DFT results

Calculations on AlGa2P2Sb (Cm, no. 8) with GW (G0W0 from HSE06) yield a calculated energy band gap of 1.72 eV. With PET-OMat-S (machine-learned potential), we obtain for AlB2N2P (I-4m2, no. 119) (at 5 GPa) a volume per atom of 9.2 Å^3/atom.